formula	space group	case	functional	remark	result
Al3Sc	Pm-3m	Rh migration by the vacancy mechanism, on Al's site, paired with a vacancy of Al	PBEsol on r2SCAN geometries	the same calculation in r2SCAN missed its lab check	activation energy of diffusion at a fixed vacancy concentration 1.78 eV
dimer-reconstructed Si(100)-(2×1) surface with each dimer atom capped by one Cl	-	etch step (*Si)2(*SiCl)Si• + Br2(g) → (*Si)2(*SiCl)SiBr + Br(g) (the dangling bond taking Br from Br2), 1.18 nm² slab cell	RPBE//r2SCAN+rVV10	not checked against measurements	desorption energy of the gaseous product 0.11 eV
gas-phase dissociative ionization e⁻ + ZnMe(SMe) → Zn(SMe)⁺ + CH3 + 2 e⁻	-	-	PBE0-D3(BJ)//ωB97X-D3(BJ)	not checked against measurements	thermochemical threshold energy at 0 K 10.78 eV
Ru(0001) with one hcp-bound O atom per four top-layer Ru atoms (2×2 periodicity)	-	B atom (in B2H5; bonded to 3 H and B, and to 2 Ru of the surface; one of 2 alike) of reacted B2H6 (split into B2H5 (on Ru) and H (on Ru)), at a coverage of 0.99/nm²	PBEsol ΔSCF on r2SCAN+rVV10 geometries	its lab check passed, but had no case like this; other products may be lower	core-level B 1s binding energy (from the Fermi level, calibrated to one measured line) 188.98 eV